| formula | symmetry | case | experiment | theory | remark | result |
|---|---|---|---|---|---|---|
| Sn2Pb5Si | P3m1 | - | - | rSCAN | - | density of states within about 0.2 eV of the Fermi energy 0.220 states/eV per atom |
| ZrSi2O6 | C222 | under biaxial strain of +2.4% in the (001) plane | - | PBE0@PBE | - | calculated minimum direct band gap 7.749 eV |
| ordered W0.5Mo0.5Se2 | P-6m2 | - | - | SevenNet-l3i5 (machine-learned potential) | doubtful: it includes the strain energy of another functional's geometry | E_form -0.62 eV per atom |
| ordered Ge0.1875Si0.8125 | Cm | -2% [100] uniaxial strain | - | PBE0@PBE | - | calculated minimum direct band gap 1.690 eV |
| CrFeCN | P3m1 | under biaxial strain of -2.4% in the (0001) plane | - | DFT-PBEsol | - | magnetic moment 0.47 μB per atom |
| In2TeSe | Cm | - | - | MACE-MPA-0+D3(BJ) (machine-learned potential) | - | mean atomic volume 32.7 Å³ per atom |
| L12 AuCu3 | Pm-3m | at 16 GPa | - | PW91 | - | density of states within about 0.2 eV of the Fermi energy 0.244 states/eV per atom; avg. Fermi velocity v_F 8.873 10⁵ m/s |
| ScGe2SbTe5 | P3m1 | - | - | hybrid DFT (HSE06) | - | calculated minimum direct band gap 0.692 eV |
| YNbO4 | Cmmm | at 6 GPa | YNbO4 (C2/c) at ambient pressure: optical gap = 4.3 eV (luminescence excitation spectrum) | DFT-PBE | - | calculated minimum direct band gap 2.474 eV |
| YMo6S8 | R-3 | - | - | vdW-DF2 | - | mean atomic volume 19.9 Å³ per atom |
| BeZn2S2Se | Imm2 | - | - | HSE06@PBE | - | calculated band-gap energy 3.79 eV |
| RbBF4 | Cmcm | - | - | DFT (r2SCAN) | without LO-TO splitting | highest Γ-point phonon frequency 1085 1/cm |
| ordered ZnS0.5Se0.5 | P-4m2 | under biaxial strain of +2% in the (001) plane | - | DFT-PBEsol | - | mean atomic volume 21.1 Å³ per atom |
| SrBaTi2O6 | P4/mmm | under biaxial strain of +1% in the (001) plane | - | DFT-PBEsol | - | a-axis length 3.971 Å; c-axis length 7.810 Å; theoretical density 5.619 g cm⁻³; average nearest-neighbor distance 2.124 Å; shortest Ba–X distance (X in the first shell) 2.808 Å; maximum first-shell Ba–neighbour separation r_max 2.826 Å |
| SnSi7 | Amm2 | - | - | GFN1-xTB (tight binding) | - | mean atomic volume 23.0 Å³ per atom |
| ordered Zr0.75Hf0.25S2 | P-4m2 | - | - | DFT-PBE | doubtful: it includes the strain energy of another functional's geometry | E_form -1.32 eV per atom |